Computed values

r2SCAN gives Mo2FeB2 (space group P4/mbm) (+1.6% biaxial strain in the (110) plane) an a of 5.792 Å, a lattice constant c of 3.193 Å, a density of 8.355 g/cm³, a ⟨d$_{NN}$⟩ of 2.134 Å, a shortest Mo–neighbor distance in the first coordination shell of 2.331 Å and a longest Mo–X distance (X = first-shell neighbor) of 2.364 Å. Measurements on unstrained Mo2FeB2 (Si2U3 type, P4/mbm) find a = 5.782, c = 3.148 Å. Measurements on unstrained Mo2FeB2 (P4/mbm) find a density of 8.441 g/cm³.

SG4 predicts that hexagonal KTaSe$_2$ (space group P6$_3$/mmc, no. 194) has an elastic modulus C$_{13}$ of 33.79 GPa, an elastic modulus C$_{33}$ of 132.8 GPa, an elastic modulus C$_{44}$ of 40.30 GPa, a Poisson's ratio (Hill) of 0.233, a longitudinal wave velocity of the polycrystalline aggregate of 4.171 km s⁻¹ and a v$_t$ (polycrystal) of 2.461 km s⁻¹.

PBEsol predicts that monoclinic SbTeSe$_3$ (space group P2$_1$/m, no. 11) (at 3 GPa) (remark: doubtful: the cell's symmetry or starting geometry may have kept it from a lower structure) has a 589 nm reflectivity of 56.14 %, a n(589 nm) of 3.800, an Im(ñ) at 589 nm of 3.408, a n(193 nm) of 1.076 and an Im(ñ) at 193 nm of 1.778.

rSCAN predicts that tetragonal RuPt (space group P4/mmm, no. 123) (+1.12% shear deformation between [001] and [100]) has an electronic density of states near the Fermi level (within about 0.2 eV) of 1.323 states/eV per atom and a mean Fermi velocity ⟨v$_F$⟩ of 4.916 10⁵ m/s.